Computed values

formula & system & functional & remark & result \\
\hline
tmm adsorbed on Ru(10-11) & tmm: trimethylenemethane & RPBE//rev-vdW-DF2 & the same calculation in rev-vdW-DF2 missed its lab check & formation energy relative to CH₄(g) and H₂(g) 3.81 eV \\
SiHCH₃ on Co/Si-terminated CoSi(100) & - & optB88-vdW//rev-vdW-DF2 & the same calculation in rev-vdW-DF2 missed its lab check; some starts fell apart, so it may be short-lived & formation energy relative to CH₄(g), SiH₄(g) and H₂(g) -0.66 eV \\
chain-C6 adsorbed on Ni/Si-terminated NiSi(111) & chain-C6: a chain of bare carbon atoms & optB88-vdW//rev-vdW-DF2 & the same calculation in rev-vdW-DF2 missed its lab check; the surface itself rearranges & formation energy relative to CH₄(g) and H₂(g) 11.20 eV \\
Mo(CH₃C(CH₂)(CH₃)N) surface species on the (110) facet of Mo & - & RPBE//rev-vdW-DF2 & the same calculation in rev-vdW-DF2 missed its lab check & formation energy ΔEf with respect to solid molybdenum and gaseous CH₄, NH₃ and H₂ 4.37 eV \\